DFT results

Q: What does r2SCAN with semicore states give for an O atom (bonded to 2 In and 2 Zn at 1.97 to 2.34 Å) in a-InGaZnO4 at a low density of 4.75 g/cm³ (quenched structure 3, no defects) (remark: such values missed their lab check; a learned potential made the glass)?
A: The ¹⁷O quadrupole coupling C_Q (eQV_zz/h) is -2.89 MHz.